Computed values

| formula | system | functional | remark | result |
|---|---|---|---|---|
| conversion of adsorbed IrCl(CO)$_{3}$ and adsorbed AlI$_{3}$ into adsorbed Ir(CO)$_{3}$ and adsorbed AlClI$_{3}$ on Al/Ir-terminated IrAl(110) | - | r2SCAN+rVV10//rev-vdW-DF2 | the same calculation in rev-vdW-DF2 missed its lab check; the barrier may be far too high, as the path may not begin at the reactant's lowest pose; only an estimate, as no saddle converged | E$_{act}$ vs. separately adsorbed reactants 0.84 eV |
| oxygen vacancy in amorphous indium–gallium–zinc oxide (In:Ga:Zn atomic ratio 3:1:1) | model 2 (168 atoms/cell) | DD-PBE0 | a learned potential made the glass; not checked against measurements | long-range migration barrier from the lowest-energy site, charge state +2 1.72 eV |
| H-terminated Si(111) surface, one H atop each top Si atom, after F substitution of 5.2 H nm⁻² | reaction H(surface) + 1/2 F2(g) → F(surface) + 1/2 H2(g), surface unit cell of 1.15 nm² | rev-vdW-DF2//r2SCAN+rVV10 | r2SCAN+rVV10 missed its lab check on metals | cumulative average reaction energy up to this coverage, starting from zero -3.66 eV |
| unsupported (111) nanosheet comprising 3 cationic layers of orthorhombic Pca21-ZrO$_{2}$ | polar c axis, coverage of 4 H$_{2}$O per 46 Å² on each face | LDA on r2SCAN+rVV10 geometries | the same calculation in r2SCAN+rVV10 missed its lab check; includes the effect of the field from its faces' net charge | total-energy change on adsorption per H$_{2}$O added to the pristine slab (negative if stabilizing) -1.514 eV |
| a 5-atom Mo cluster on TiN(111), with a full layer of NH in the places of the next N | unreacted with the surface | r2SCAN+rVV10 | this method missed its lab check; rests on an intact structure that is metastable against reacting with the surface; an idealized termination | energy of the heaped or upright form less the flat-lying form -3.57 eV |
| Mg/Zr co-substituted wurtzite GaN with cation-site fractions of 4.17% Mg and 4.17% Zr | relaxed lattice parameters and positions (zero stress), one Ga$_{44}$Mg$_{2}$Zr$_{2}$N$_{48}$ SQS, no configurational averaging | r2SCAN+rVV10 | - | density (ρ) 5.962 g/cc; effective frequency of polar phonons polarized perpendicular to c 550 1/cm; ω$_{eff}$,∥ of the polar phonons (∥ c) 516 1/cm |
| one Zn atom filling a single Si vacancy 4.9 Å beneath the Ni/Si-terminated (111) facet of NiSi | c > a > b cell setting | BEEF-vdW on rescaled rev-vdW-DF2 geometries | the same calculation in rev-vdW-DF2 missed its lab check on pure metals | ΔE$_{sub}$ (Zn from Zn(s), Si to Si(s)) 0.59 eV |
| gas-phase dissociative electron attachment e⁻ + Si(nBu)F3 → SiF3 + nBu⁻ | - | ωB97M-V//ωB97X-D3(BJ) | not checked against measurements | thermodynamic threshold (T = 0 K) 4.32 eV |